Calculated properties

CH3NHC* dissociation to CH3NC* + H* at the (111) surface of copper by rev-vdW-DF2 (remark: this method missed its lab check) → activation energy from the adsorbed reactant 1.43 eV
the reaction Al(N(CH3)2)2(dmap)* → Al(N(CH3)2)2* + dmap* on Al/Ni-terminated NiAl(110), dmap: 1-dimethylamino-2-propoxide by RPBE//rev-vdW-DF2 → activation energy from the adsorbed reactant 1.12 eV, apparent activation energy relative to the gas-phase reactant 0.87 eV
reaction CH3* → CH2* + H* on Al-terminated θ-CuAl2(001) precovered with 4.1 CH3 per nm², 1.46 nm² cell by RPBE//rev-vdW-DF2 (remark: the surface itself rearranges) → activation energy from the adsorbed reactant 1.58 eV, E_TS − E(separately adsorbed products) 1.71 eV, change in transition-state energy from the clean surface, with both energies relative to the gas 0.03 eV
CH3CH* dissociation to CH2CH* + H* at the (0001) surface of ruthenium by r²SCAN+rVV10//rev-vdW-DF2 (remark: the same calculation in rev-vdW-DF2 missed its lab check) → activation energy from the adsorbed reactant 0.26 eV
cleavage of Si(CH3)(OC(CH3)(CHC(CH3)(O))) adsorbed on Ir(111) into surface-bound SiOC(CH3)(CHC(CH3)(O)) and CH3 fragments by rev-vdW-DF2 (remark: this method missed its lab check) → activation energy from the adsorbed reactant 1.10 eV
dissociation of adsorbed Ta(HI)(NH) to adsorbed Ta(NH) and HI on N-terminated ε-TaN(10-11) by rev-vdW-DF2 (remark: this method missed its lab check) → activation energy from the adsorbed reactant 0.70 eV
surface reaction SiI3N(C(CH3)(NCH3))(CH3)(ads) → SiI2N(C(CH3)(NCH3))(CH3)(ads) + I(ads) on RuSi(110) (CsCl structure type, Ru/Si termination) by rev-vdW-DF2 (remark: this method missed its lab check; a lower, chelated state may have been missed) → activation energy from the adsorbed reactant 0.10 eV
CCCC* → 2 C2* on Rh(211) by RPBE//rev-vdW-DF2 → activation energy from the adsorbed reactant 0.75 eV
the reaction cyclo[CH(SiI2)CHCHCHCH]* → cyclo[CH(SiI)CHCHCHCH]* + I* on Si-terminated PtSi(011) (axes b < a < c) by RPBE//rev-vdW-DF2 → activation energy from the adsorbed reactant 0.35 eV
decomposition SiCl3F* → SiCl2F* + Cl* over Ni-terminated δ-Ni2Si(100), indexed with b < a < c by optB88-vdW//rev-vdW-DF2 (remark: the same calculation in rev-vdW-DF2 missed its lab check) → activation energy from the adsorbed reactant 0.39 eV, apparent activation energy relative to the gas-phase reactant -0.54 eV
the reaction CHNHC* → CNHC* + H* on Ni(111) by RPBE//rev-vdW-DF2 → activation energy from the adsorbed reactant 1.03 eV
CH2* dissociation to CH* + H* at the (0001) surface of cobalt by optB88-vdW//rev-vdW-DF2 (remark: the same calculation in rev-vdW-DF2 missed its lab check) → activation energy from the adsorbed reactant 0.22 eV